First-principles data

Formula	Symmetry	System	Method	Remark	Result
monoclinic Al2GaAs3	#9	O incorporated on the As sublattice, site 4a at 0.37 0.25 0.63	r2SCAN with HSE06 band edges	further charges may be stable	E_ZPL (hole capture, initial charge -1) 1.17 eV; Franck–Condon shift for hole capture at charge -1 0.71 eV; mean energy of the phonons coupled to hole capture by a centre of charge -1 19 meV; Huang–Rhys factor (lower bound) for hole capture in the -1 charge state 37.7; classical barrier ΔEb for non-radiative hole capture in the -1 charge state 0.08 eV; luminescence band maximum for radiative capture of a hole by the defect with charge -1 0.46 eV
tetragonal ordered Mg0.5Zn0.5Se	#122	Li incorporated on the Mg sublattice	r2SCAN+rVV10 with HSE06 band edges	further charges may be stable	ZPL of the conduction-band-to-defect transition (initial charge state 0) 2.42 eV; structural relaxation energy after a defect of charge 0 captures an electron 0.46 eV; average vibrational quantum for electron capture by a centre of charge 0 27 meV; HR factor S, lower limit (e⁻ capture, charge state 0) 17.4; classical barrier for nonradiative electron capture in the 0 charge state 2.06 eV; vertical emission energy for radiative electron capture by the 0 state 1.96 eV